DFT results

c-silicon, nearest-neighbor As_Si–N_Si pair, charge state 0; r²SCAN (remark: such values missed their lab check; one k-point can split like atoms by about 0.3 eV; the frozen core may make Si's shifts 10 to 20% too large); Si 2p ΔBE (initial state, defective minus perfect crystal, 3-atom average at 2.5 Å from the defect center) 0.84 eV; Si 2p ΔBE (initial state, defective minus perfect crystal, 3-atom average at 3.3 Å from the defect center) 0.21 eV; Si 2p ΔBE (initial state, defective minus perfect crystal, 5-atom average at 3.7 Å from the defect center) 0.14 eV; Si 2p ΔBE (initial state, defective minus perfect crystal, 3-atom average at 4.5 Å from the defect center) -0.14 eV
4H-silicon carbide, O_i center, 4H polytype, charge state -2; r²SCAN (remark: such values missed their lab check; the frozen core may make Si's shifts 10 to 20% too large); Si 2p ΔBE (initial state, defective minus perfect crystal, 4-atom average at 1.8 Å from the defect center) -0.74 eV; Si 2p ΔBE (initial state, defective minus perfect crystal, 5-atom average at 3.6 Å from the defect center) -0.84 eV
alpha-quartz silica, nearest-neighbor C_O–S_O pair, charge state 0; r²SCAN (remark: such values missed their lab check; the frozen core may make Si's shifts 10 to 20% too large); initial-state ΔE_B(Si 2p), defective minus perfect crystal, for a single atom 1.9 Å from the defect centre (lower signed value of 2 site types there) -0.75 eV; initial-state Si 2p core-level binding energy shift relative to the pristine crystal for an atom 1.9 Å from the defect center (higher value of 2 inequivalent site types at that distance) -0.67 eV; defect-induced change in the 2p binding energy of one silicon atom 2.8 Å from the center of the defect (initial-state model, relative to the perfect crystal) 0.27 eV; defect-induced change in the 2p binding energy of one silicon atom 3.4 Å from the center of the defect (initial-state model, relative to the perfect crystal) 0.42 eV